DFT results

Within r²SCAN, the (100) surface of Nd4MgIr (F-43m) (ending in 2 Ir over 2 Nd) is found to have an E_vac − E_F of 3.22 eV. A vacancy on the oxygen sublattice (V(O)) in Y₃AlO₆ (Cmc2₁) (8b site (0.16, 0.02, 0.27), under growth conditions most favorable to the defect) was studied in r²SCAN with HSE06 band edges, where its E_f(q = +2, E_F = E_VBM) equals -6.25 eV, its E_f(q = +1, E_F = E_VBM) equals -2.89 eV, its E_f(q = 0, E_F = E_VBM) equals 1.47 eV, its E_f(q = -1, E_F = E_VBM) equals 7.00 eV, its E_f(q = -2, E_F = E_VBM) equals 12.84 eV and its E_f(q = -3, E_F = E_VBM) equals 18.93 eV.